DFT results

[PBEsol on HSE06 geometries] GaAs (gallium arsenide), tellurium-on-arsenic substitution neighboring a gallium-site vacancy, charge -1, spin 1/2, about Cs symmetry, nucleus: As with 4 Ga at 2.45 to 2.47 Å, 4.05 Å from the atom with the most spin (remark: sensitive to the k-mesh; rough, as it's sensitive to the k-mesh): quadrupole coupling constant e²qQ/h of ⁷⁵As = 7.64 MHz